According to PBEsol, CGe$_5$Sn$_2$ in No. 35 (ε$_{biax}$ = +1.6% in the (100) plane) (remark: without LO-TO splitting) has an ω$_{max}$(Γ) of 471 cm-1.